Within TASK, V_O + N near the interface of a-SiO$_2$ on a-InGaZnO$_4$ (a-InGaZnO$_4$ side of interface 1, d = 3.3 Å) (remark: one site in one model; shallow levels aren't counted; the passivant doesn't stay bonded at the defect; includes a wider rearrangement of the stack; its depth differs with its charge) is found to have a q(E$_F$ = E$_{VBM}$), a-InGaZnO$_4$ of 4 e and a stable charge q with the Fermi energy at the amorphous InGaZnO$_4$ conduction-band edge of -1 e.
Within TASK, Cu substituting for Ga near the a-Al$_2$O$_3$/a-InGaZnO$_4$ interface (a-InGaZnO$_4$ side of interface 1, d = 1.9 Å) (remark: one site in one model; shallow levels aren't counted; includes a wider rearrangement of the stack; its depth differs with its charge) is found to have a q(E$_F$ = E$_{VBM}$), a-InGaZnO$_4$ of 2 e and a stable charge q with the Fermi energy at the amorphous InGaZnO$_4$ conduction-band edge of -1 e.